Computed values

crystal, space group, theory, volume [Å³/atom]
Pd4CuGaAs, "P4/mmm, tetragonal", DFT (r2SCAN), 15.0